Simulation summary

Compound	Space group	System	Theory	Remark	m_h* (harmonic average over directions) [mₑ]
Al1 Cd1 Cl1 S2	P2/m	on the lattice of CdScS2Cl	WC	doubtful	1.302